Computed values

| formula | space group | case | functional | remark | result |
|---|---|---|---|---|---|
| Hf-Pd-In compound Hf2PdIn | P4/mmm | - | WC | - | density of states within about 0.2 eV of the Fermi energy 0.760 states/eV per atom; ⟨v_F⟩ 3.928 10⁵ m/s |
| Ti-Ga-Sn compound Ti4GaSn | P-6m2 | -1.5% (11-20) biaxial strain | r2SCAN+SOC | - | density of states within about 0.2 eV of the Fermi energy 0.905 states/eV per atom; E_strain 5.963 meV/atom; mean in-plane stress (negative in compression) -3.829 GPa |
| indium manganese vanadium chloride InMnVCl6 | P312 | - | DFT-LDA | doubtful: it relaxed to a cell whose proportions differ from the given one's by over 8% | density of states within about 0.2 eV of the Fermi energy 0.559 states/eV per atom; spin polarisation near the Fermi level 99.99 %; maximum spin magnetic moment on a single atom 4.289 μB |
| Mg-Dy-Co compound MgDy2Co2 | Immm | pressure: 1.5 GPa | GGA-PBEsol | - | density of states within about 0.2 eV of the Fermi energy 2.962 states/eV per atom; spin polarisation near the Fermi level -79.06 %; maximum spin magnetic moment on a single atom 4.753 μB |
| calcium copper oxide CaCuO2 | P4/mmm | uniaxial strain ∥ [100]: +2%, transverse dimensions constant | PBEsol+D3(BJ) | - | density of states within about 0.2 eV of the Fermi energy 0.182 states/eV per atom; ⟨v_F⟩ 6.538 10⁵ m/s |
| Ag-Au-In-Sn compound Ag3AuInSn | P3m1 | fixed Pd3AuInSn cell | r2SCAN+SOC | - | density of states within about 0.2 eV of the Fermi energy 0.290 states/eV per atom |
| Hg2Ga2S3Se | Cm | - | vdW-DF-C09 | - | density of states within about 0.2 eV of the Fermi energy 0.380 states/eV per atom |
| VS2 | R3m | -3.6% uniaxial strain along [1-100], other dimensions held | r2SCAN+rVV10 | - | density of states within about 0.2 eV of the Fermi energy 0.191 states/eV per atom; ⟨v_F⟩ 1.727 10⁵ m/s; spin polarisation near the Fermi level -62.34 %; maximum spin magnetic moment on a single atom 0.919 μB; E_strain 13.84 meV/atom; uniaxial stress σ (positive in tension) -7.193 GPa |
| BaAg5 | F-43m | - | PBEsol+U | - | density of states within about 0.2 eV of the Fermi energy 0.602 states/eV per atom |
| copper bismuth chromium oxide CuBi2CrO6 | C2/m | - | r²SCAN | - | density of states within about 0.2 eV of the Fermi energy 0.276 states/eV per atom; spin polarisation near the Fermi level 99.99 %; maximum spin magnetic moment on a single atom 1.989 μB |
| ordered Mg0.5Zn0.5S0.5Se0.5 | P4/mmm | - | GGA-PBEsol | - | density of states within about 0.2 eV of the Fermi energy 0.126 states/eV per atom |
| Nb6CN2 | P-31m | - | r2SCAN+SOC | - | density of states within about 0.2 eV of the Fermi energy 0.337 states/eV per atom |